At the r2SCAN+rVV10//rev-vdW-DF2 level, CH3CH2CH adsorbed on the Co (0001) facet (remark: the same calculation in rev-vdW-DF2 missed its lab check) shows a ΔE_form (ref. CH4(g) and H2(g)) of 2.28 eV.